Relaxed structures from a DFT study of these cases:
- a layer of atomic F on the Sc-terminated ScSi(010) surface; axes c < a < b, 5.2 F atoms/nm²
- subsurface interstitial F under the Sc-terminated ScSi(010) surface; axes c < a < b
- inward diffusion of F at the Sc-terminated ScSi(010) surface; axes c < a < b
- outward diffusion of F at the Sc-terminated ScSi(010) surface; axes c < a < b
- the transition state for diffusion of F into the Sc-terminated ScSi(010) surface; axes c < a < b

They can include metastable forms, forms that only their symmetry keeps from distorting, and reference structures, such as a clean host or a free molecule. Many lattices were held, and may come from another functional. Learned potentials proposed many of the starting structures, and made any amorphous part.

A slab (3 F, 24 Sc and 24 Si atoms), relaxed in rev-vdW-DF2 with the first 16 atoms held:
51
Lattice="7.9506 0 0 -3.9753 7.3165 0 0 0 26.1" pbc="T T F"
Sc 1.988 2.744 5.5
Sc 5.963 2.744 5.5
Sc -1.988 6.402 5.5
Sc 1.988 6.402 5.5
Si 0 0.915 6.062
Si 3.975 0.915 6.062
Si 0 4.573 6.062
Si 3.975 4.573 6.062
Si 0 2.744 7.682
Si 3.975 2.744 7.682
Si 0 6.402 7.682
Si 3.975 6.402 7.682
Sc 1.988 0.915 8.244
Sc 5.963 0.915 8.244
Sc -1.988 4.573 8.244
Sc 1.988 4.573 8.244
Sc -0.004 2.744 10.429
Sc 3.974 2.744 10.429
Sc 0 6.4 10.43
Sc 3.971 6.4 10.43
Si 1.985 0.917 10.999
Si 5.961 0.91 11.009
Si -1.99 4.566 10.99
Si 1.985 4.578 10.999
Si 5.96 2.744 12.618
Si 1.985 2.754 12.602
Si -1.991 6.391 12.585
Si 1.985 6.4 12.634
Sc 0.003 0.917 13.173
Sc 3.966 0.917 13.172
Sc -0.006 4.568 13.179
Sc 3.975 4.568 13.179
Sc -1.993 6.299 15.31
Sc 5.958 2.748 15.384
Sc 1.982 2.881 15.353
Sc 1.982 6.38 15.41
Si 0.305 0.935 15.861
Si 3.657 0.936 15.86
Si -0.025 4.549 15.972
Si 3.989 4.549 15.971
F 5.954 0.923 16.475
Si -0.122 6.398 17.493
Si 4.084 6.398 17.492
Si 0.05 2.751 17.634
Si 3.911 2.751 17.634
Sc 1.981 0.934 18.065
Sc 1.981 4.741 18.245
Sc -1.995 4.527 18.325
Sc 5.956 0.56 18.497
F 1.976 6.256 19.762
F -1.996 4.409 20.202
